First-principles data

| formula | space group | functional | result | lab value |
|---|---|---|---|---|
| Pt4Ir | R-3m, rhombohedral | r2SCAN meta-GGA | crystallographic density Dx 21.43 g/cm3; formation energy ΔEcp relative to the most competing phases 32 meV atom⁻¹; atomisation energy per atom 5.94 eV atom⁻¹; total density of states (TDOS) at EF 1.58 per eV per atom | - |
| GaCo3Sc2 | R-3m, rhombohedral | r2SCAN meta-GGA | crystallographic density Dx 6.39 g/cm3; formation energy ΔEcp relative to the most competing phases 22 meV atom⁻¹; atomisation energy per atom 4.57 eV atom⁻¹; total density of states (TDOS) at EF 0.69 per eV per atom | - |
| Na7C18(BH4)3 | P3m1, trigonal | r2SCAN+rVV10 | crystallographic density Dx 1.69 g/cm3; formation energy ΔEcp relative to the most competing phases 31 meV atom⁻¹; atomisation energy per atom 5.01 eV atom⁻¹; total density of states (TDOS) at EF 0.15 per eV per atom | - |
| Ca2LaHf6N9 | P-31m | r2SCAN meta-GGA | crystallographic density Dx 10.21 g/cm3; atomisation energy per atom 6.79 eV atom⁻¹; total density of states (TDOS) at EF 0.221 per eV per atom | - |
| CrCa2N3 | C2/c, monoclinic | r2SCAN meta-GGA | crystallographic density Dx 3.55 g/cm3; formation energy ΔEcp relative to the most competing phases 39 meV atom⁻¹; atomisation energy per atom 4.79 eV atom⁻¹ | - |
| Pt5YSb | R-3, rhombohedral | r2SCAN meta-GGA | crystallographic density Dx 15.42 g/cm3; atomisation energy per atom 5.72 eV atom⁻¹; total density of states (TDOS) at EF 0.42 per eV per atom | - |
| BiPbAgRb2Te4 | P3m1, trigonal | r2SCAN+rVV10 | crystallographic density Dx 6.14 g/cm3; formation energy ΔEcp relative to the most competing phases 14 meV atom⁻¹; atomisation energy per atom 2.94 eV atom⁻¹; total density of states (TDOS) at EF 0.01 per eV per atom | - |
| Zr2Sn3Te2 | Cmcm | r2SCAN+rVV10 | crystallographic density Dx 7.50 g/cm3; formation energy ΔEcp relative to the most competing phases 118 meV atom⁻¹; atomisation energy per atom 4.50 eV atom⁻¹; total density of states (TDOS) at EF 0.42 per eV per atom | - |
| WNb4CN4 | Amm2, orthorhombic | r2SCAN meta-GGA | crystallographic density Dx 9.61 g/cm3; formation energy ΔEcp relative to the most competing phases 30 meV atom⁻¹; atomisation energy per atom 7.12 eV atom⁻¹; total density of states (TDOS) at EF 0.10 per eV per atom | - |
| Al2Ir3Co3 | P4/mmm, tetragonal | r2SCAN meta-GGA | crystallographic density Dx 13.22 g/cm3; formation energy ΔEcp relative to the most competing phases 30 meV atom⁻¹; atomisation energy per atom 5.83 eV atom⁻¹; total density of states (TDOS) at EF 0.46 per eV per atom | - |
| Li2MnSnO4 | P41 | r2SCAN+U | crystallographic density Dx 4.99 g/cm3; formation energy ΔEcp relative to the most competing phases 27 meV atom⁻¹ | - |
| Sc2Zr3HgB8Bi | P3m1, trigonal | r2SCAN meta-GGA | crystallographic density Dx 7.31 g/cm3; atomisation energy per atom 6.01 eV atom⁻¹; total density of states (TDOS) at EF 0.197 per eV per atom | - |
| AuMnMgTe6 | Pca21, orthorhombic | r2SCAN meta-GGA | crystallographic density Dx 6.75 g/cm3; atomisation energy per atom 2.78 eV atom⁻¹; total density of states (TDOS) at EF 0.33 per eV per atom | - |
| Ag2Pt6LuNaB2 | P6/mmm, hexagonal | r2SCAN meta-GGA | crystallographic density Dx 13.48 g/cm3; formation energy ΔEcp relative to the most competing phases 35 meV atom⁻¹; atomisation energy per atom 5.37 eV atom⁻¹; total density of states (TDOS) at EF 0.24 per eV per atom | - |
| RhBi2 | P-1 | r2SCAN+rVV10 | crystallographic density Dx 11.34 g/cm3; formation energy ΔEcp relative to the most competing phases 20 meV atom⁻¹; atomisation energy per atom 3.85 eV atom⁻¹; total density of states (TDOS) at EF 0.18 per eV per atom | RhBi2 (β): density = 11.6 g/cm³ (pycnometric) |
| SiS2 | C2/c, monoclinic | r2SCAN meta-GGA | crystallographic density Dx 2.11 g/cm3; formation energy ΔEcp relative to the most competing phases 28 meV atom⁻¹; atomisation energy per atom 4.26 eV atom⁻¹ | SiS2 (Ibam): density = 2020 kg/m³, or 2.02 g/cm³ (298 K), cohesive energy = 4.21 eV per atom (heats of formation) |
| Sc9Co4Ga3 | P4/mmm | r2SCAN meta-GGA | crystallographic density Dx 4.92 g/cm3; formation energy ΔEcp relative to the most competing phases 34 meV atom⁻¹; atomisation energy per atom 4.41 eV atom⁻¹; total density of states (TDOS) at EF 0.45 per eV per atom | - |
| W7Ta17Ti8 | Fm-3m, cubic | r2SCAN meta-GGA | crystallographic density Dx 14.22 g/cm3; formation energy ΔEcp relative to the most competing phases 61 meV atom⁻¹; atomisation energy per atom 7.13 eV atom⁻¹; total density of states (TDOS) at EF 1.20 per eV per atom | - |
| Zr2TlS4 | P21/m, monoclinic | r2SCAN meta-GGA | crystallographic density Dx 4.70 g/cm3; formation energy ΔEcp relative to the most competing phases -12 meV atom⁻¹; atomisation energy per atom 5.19 eV atom⁻¹; total density of states (TDOS) at EF 0.38 per eV per atom | - |
| SnGa3Ag4Sc8 | P4/mmm, tetragonal | r2SCAN meta-GGA | crystallographic density Dx 5.84 g/cm3; formation energy ΔEcp relative to the most competing phases 62 meV atom⁻¹; atomisation energy per atom 3.94 eV atom⁻¹; total density of states (TDOS) at EF 0.73 per eV per atom | - |
| Al22Ni32CsTe2 | P4/mmm, tetragonal | r2SCAN meta-GGA | crystallographic density Dx 6.52 g/cm3; formation energy ΔEcp relative to the most competing phases 38 meV atom⁻¹; atomisation energy per atom 4.66 eV atom⁻¹; total density of states (TDOS) at EF 0.47 per eV per atom | - |
| MnPd2Zn | I4/mmm | r2SCAN meta-GGA | crystallographic density Dx 9.64 g/cm3; formation energy ΔEcp relative to the most competing phases 4 meV atom⁻¹; atomisation energy per atom 3.79 eV atom⁻¹; total density of states (TDOS) at EF 0.15 per eV per atom | - |
| ScZnCuS3 | R3m, rhombohedral | r2SCAN meta-GGA | crystallographic density Dx 4.02 g/cm3; formation energy ΔEcp relative to the most competing phases 13 meV atom⁻¹; atomisation energy per atom 4.35 eV atom⁻¹ | - |
| PbO2 | Pa-3, cubic | r2SCAN meta-GGA | crystallographic density Dx 8.09 g/cm3; formation energy ΔEcp relative to the most competing phases 363 meV atom⁻¹; atomisation energy per atom 3.43 eV atom⁻¹ | PbO2 (rutile, P42/mnm): cohesive energy = 232.3 kcal/mol; PbO2 (β, P42/mnm): density = 9.63 g/cm³ |
| AlCo3Fe7Mn | Pmm2, orthorhombic | r2SCAN meta-GGA | crystallographic density Dx 7.61 g/cm3; formation energy ΔEcp relative to the most competing phases 25 meV atom⁻¹; atomisation energy per atom 4.64 eV atom⁻¹; total density of states (TDOS) at EF 0.41 per eV per atom | - |
| Ba3NaPS3Br4 | P63, hexagonal | r2SCAN+rVV10 | crystallographic density Dx 3.74 g/cm3; formation energy ΔEcp relative to the most competing phases 137 meV atom⁻¹; atomisation energy per atom 4.08 eV atom⁻¹ | - |
| WSnBa2O6 | P21/c, monoclinic | r2SCAN meta-GGA | crystallographic density Dx 6.89 g/cm3; formation energy ΔEcp relative to the most competing phases 136 meV atom⁻¹; atomisation energy per atom 5.76 eV atom⁻¹ | - |
| Y2CICl | P321, trigonal | r2SCAN+rVV10 | crystallographic density Dx 4.70 g/cm3; formation energy ΔEcp relative to the most competing phases 25 meV atom⁻¹; atomisation energy per atom 5.35 eV atom⁻¹ | - |
| La3NTe | Cmcm, orthorhombic | DFT (PBEsol) | crystallographic density Dx 7.26 g/cm3; formation energy ΔEcp relative to the most competing phases 31 meV atom⁻¹; total density of states (TDOS) at EF 0.98 per eV per atom | - |
| CuBa10B5N12 | P42/m, tetragonal | r2SCAN meta-GGA | crystallographic density Dx 4.96 g/cm3; formation energy ΔEcp relative to the most competing phases 36 meV atom⁻¹; atomisation energy per atom 5.08 eV atom⁻¹ | - |
| GaFe2B | P-6m2, hexagonal | r2SCAN meta-GGA | crystallographic density Dx 7.25 g/cm3; formation energy ΔEcp relative to the most competing phases 241 meV atom⁻¹; atomisation energy per atom 4.55 eV atom⁻¹; total density of states (TDOS) at EF 0.36 per eV per atom | - |
| AlMn4Si3N8 | P1, triclinic | r2SCAN meta-GGA | crystallographic density Dx 4.28 g/cm3; formation energy ΔEcp relative to the most competing phases 60 meV atom⁻¹; atomisation energy per atom 5.30 eV atom⁻¹; total density of states (TDOS) at EF 0.22 per eV per atom | - |